DFT results

Q: What does r²SCAN give for GaSb (F-43m) with Sc on 3.12% of the Ga sites (5.5×10²⁰ cm⁻³) (periodic array of neutral dopants, at the undoped r2SCAN+rVV10 lattice, site symmetry -43m) (remark: not checked against measurements)?
A: The average bond length around Sc is 2.790 Å, the displacement of the Sc atom from its ideal lattice site is 0.00 Å and the mean NN distance dNN of the replaced atom (undoped host) is 2.643 Å.